First-principles data

zircon-type ScVO4 (I41/amd), temperature: 300, grain: 20
functional: Boltzmann equation in PET-MAD, on a structure that the potential relaxed and DFT didn't
relative coherence contribution to the lattice thermal conductivity at room temperature (BTE, machine-learned potential): 18.04 %
τ_4ph⁻¹/τ_tot⁻¹ for heat-carrying phonons at room temperature (machine-learned potential, Boltzmann equation): 11.3 %
Λ at κ_cum/κL = 0.5 (MLP-based phonon BTE, 300 K): 3.7 nm
a-axis lattice thermal conductivity at room temperature (BTE, machine-learned potential): 3.82 W/m-K
lattice contribution to the thermal conductivity along b at room temperature (Boltzmann transport, ML interatomic potential): 3.82 W/m-K
c-axis κ_lat at room temperature from Boltzmann transport with a machine-learned force field: 4.53 W/m-K

Ga2 Si1 Te1 (I-42d), temperature: 300
functional: Boltzmann equation in PET-MAD, on a structure that the potential relaxed and DFT didn't
relative coherence contribution to the lattice thermal conductivity at room temperature (BTE, machine-learned potential): 0.73 %
τ_4ph⁻¹/τ_tot⁻¹ for heat-carrying phonons at room temperature (machine-learned potential, Boltzmann equation): 9.0 %
Λ at κ_cum/κL = 0.5 (MLP-based phonon BTE, 300 K): 203.9 nm
a-axis lattice thermal conductivity at room temperature (BTE, machine-learned potential): 14.02 W/m-K
lattice contribution to the thermal conductivity along b at room temperature (Boltzmann transport, ML interatomic potential): 14.02 W/m-K
c-axis κ_lat at room temperature from Boltzmann transport with a machine-learned force field: 12.64 W/m-K